Task: estimate the r2SCAN+D4 result for AlMoO4 in C2/m (remark: without LO-TO splitting).
Answer: ω_max(Γ) 879 cm^-1

Task: estimate the r2SCAN meta-GGA result for chalcopyrite-type NaPN2.
Answer: crystallographic density Dx 3.17 g/cm3, formation energy with respect to competing phases -210 meV per atom and cohesive energy 4.31 eV per atom

Q: What does a relaxation time of 10 fs in r2SCAN with spin-orbit coupling give for CsNbF6 in R-3, rhombohedral (temperature: 600, doping: 21)?
A: The maximum n-type power factor at 600 K (τ = 10 fs) is 2.4 μW/(cm K²) and the power factor S²σ at optimal hole doping at 600 K for a relaxation time of 10 fs is 8.0 μW/(cm K²).

Q: What does rev-vdW-DF2 give for Hg3GeF6 in C2/m, monoclinic?
A: The formation energy is -1.8 eV per atom.

Q: What does r2SCAN+rVV10 give for AuScGe2Se4 in I4/mmm?
A: The formation energy is -0.6 eV per atom.

Q: What does DFT (PBE) give for ZrCrB4 in Cmmm, orthorhombic?
A: The atomic volume is 9 Å³ per atom.

Q: What does r2SCAN meta-GGA give for Li7Si2 in Fm-3m, cubic?
A: The magnetic moment is 0.1 μB per atom.

Task: estimate the r2SCAN meta-GGA result for KAuS in Cmcm.
Answer: electronic contribution to the dielectric constant 4.34, min. optical phonon freq. 44 cm^-1, highest phonon frequency at Γ with the non-analytical term correction 341 cm^-1 and frequency of K vibrating in phase with its periodic images 107 cm^-1

Q: What does DD-r2SCANH with spin-orbit coupling give for Cs2BrCl5 in P21/m?
A: The DD-r2SCANH minimum direct gap minus fundamental gap is 0.03 eV.

Q: What does DFT (PBEsol) give for Fe2Al in I4/mmm, tetragonal?
A: The ρel-ph (T = 300 K, lowest-resistivity direction) is 19.85 μΩ cm, the mean current spin polarization ⟨P⟩ (e-ph scattering only) is 50 %, the abs(mean current spin polarization), e–ph scattering only is 50 % and the largest phonon-limited transport spin polarisation along any direction is 50 %.

Q: What does r2SCAN meta-GGA give for LaRu2Ga2 in P4/mmm?
A: The magnetic moment is 0.2 μB per atom.

Q: What does PBEsol, for the best-conducting or the mean polarisation give for YMgPd2 in Fm-3m, cubic (wavelength: 633, thickness: 10)?
A: The lowest plasmon energy for the most conductive or the average polarisation is 11.95 eV.

Task: estimate the r2SCAN, from the optical spectrum result for CaRhIn2 in Cmcm, orthorhombic.
Answer: intraband plasma energy ħω_p 4.74 eV

Q: What does r2SCAN with independent particles and HSE06's gap give for KNbO2 in P63/mmc?
A: The variation of the optical absorption onset with polarisation is 0.97 eV.

Q: What does r2SCAN meta-GGA give for Li2MoO4 in P-42m, tetragonal?
A: The crystallographic density Dx is 3.18 g/cm3 and the cohesive energy is 5.13 eV per atom.
Experimentally, Li2MoO4 (R-3) has a density of 3.03 g/cm³ (single crystal).

Q: What does isotropic Eliashberg theory in PBEsol give for LiZnAl6 in Fm-3m, cubic?
A: The Tc (isotropic Migdal–Eliashberg) is 1.2 K.

Q: What does r2SCAN meta-GGA give for BaAc2PdO5 in P4/mbm, tetragonal?
A: The magnetic moment is 0.0 μB per atom.

Q: What does r2SCAN+rVV10 give for Li2BeF4 in Ama2, orthorhombic (remark: without LO-TO splitting)?
A: The ω_max(Γ) is 868 cm^-1.

Q: What does r2SCAN+rVV10 give for Tl2Se4Cl in C2?
A: The formation energy is -0.4 eV per atom.

Task: estimate the r2SCAN+rVV10 result for KMo3Te9 in Cm, monoclinic.
Answer: Drude plasma energy (maximum over directions) 3.45 eV and plasma frequency ratio (largest/intermediate) 4.4

Q: What does DFT (PBEsol) give for La6LuGa in Fm-3m, cubic?
A: The crystallographic density Dx is 7.41 g/cm3 and the total density of states (TDOS) at EF is 0.95 per eV per atom.

Q: What does r2SCAN meta-GGA give for ScNiPH in P-6m2, hexagonal?
A: The crystallographic density Dx is 4.99 g/cm3, the formation energy with respect to competing phases is -38 meV per atom, the cohesive energy is 4.60 eV per atom and the total density of states (TDOS) at EF is 0.21 per eV per atom.

Q: What does DFT (PBEsol) give for CaIn7Sn in Fmm2, orthorhombic?
A: The calculated Eg is 0.0 eV.

Q: What does r2SCAN meta-GGA give for Pr6O8Se in P-31m, trigonal?
A: The electronic contribution to the dielectric constant is 4.69, the minimum optical phonon frequency at q = 0 is -56 cm^-1 and the highest phonon frequency at Γ with the non-analytical term correction is 556 cm^-1.

Q: What does phonons alone in r2SCAN, at 300 K give for Sc2AsSe in R-3m, rhombohedral?
A: The r2SCAN electron mean free path at room temperature is 8.1 nm.

Task: estimate the r2SCAN meta-GGA result for Heusler ScNi2In.
Answer: atomic volume 15 Å³ per atom

Task: estimate the G₀W₀@r2SCAN (with r2SCAN's spin-orbit coupling added) result for Pb2ZrTiO6 in R3, rhombohedral.
Answer: calculated minimum direct band gap (G0W0+SOC) 3.92 eV and calculated Eg,dir − Eg (G0W0+SOC) 0.00 eV

Task: estimate the r2SCAN meta-GGA result for ScP5 in P21/m, monoclinic.
Answer: atomic volume 19 Å³ per atom

Q: What does r2SCAN meta-GGA give for NASICON-type TlTi2(PO4)3?
A: The electronic dielectric permittivity εel (r2SCAN meta-GGA) is 3.93.

Task: estimate the r2SCAN meta-GGA result for PbGeO3 in R-3, rhombohedral.
Answer: electron effective mass for density of states calculations 3.36 m₀, effective electron mass mn* in the direction of lowest mass 0.88 m₀, effective electron mass mn* in the direction of largest mass 0.98 m₀, splitting between the lowest and next conduction bands at the conduction band minimum 0.94 eV, hole density-of-states effective mass 0.99 m₀ and mh* along the lightest direction 0.62 m₀

Q: What does a learned potential, at 300 K with vibrations, on a structure that the potential relaxed and DFT didn't give for Li2Ti3CuBi3 in P63/mcm, hexagonal?
A: The finite-temperature volume V at room temperature (MLIP, vibrations included) is 19.44 Å³ per atom.

Q: What does r2SCAN meta-GGA give for 1T-TaS2?
A: The spectral bandwidth of optical hyperbolicity is 0.31 eV, the chroma √(a*² + b*²) is 23, the lightness L* is 71, the CIE a* is -3, the CIE b* is 22 and the lowest plasma energy Ep over electric-field directions is 2.08 eV.